First-principles data

When a tetragonal LaFeIrSi2(100) slab (No. 119) (d_slab = 8.1 Å) is calculated with PET-OMat-S (machine-learned potential), the specific surface energy is 1.71 J m-2.

We ran DFT-LDA on a two-dimensional structure of monoclinic HfNbS2Te2 (No. 10) (1 monolayer) and found that its DOS near E_F (about ±0.2 eV) is 0.606 states/eV per atom.

When cubic Hf2Zr6ON (No. 225) is calculated with DFT-LDA (remark: doubtful: it includes the strain energy of another functional's geometry), the ΔH_f is -1.09 eV per atom.

We ran r2SCAN+rVV10 on neutral Va_Sb in orthorhombic RuSbP (No. 31) (24-atom supercell, referenced to the pure elements) and found that its formation enthalpy is 2.38 eV.